Bi<sub>2</sub>RuFeO<sub>6</sub> (R3), under biaxial strain of -1% in the (0001) plane by PET-OMat-S (machine-learned potential) => average volume per atom 13 Å^3/atom
CdZnAsCl (P3m1) by PBE+D3(BJ) => average volume per atom 27 Å^3/atom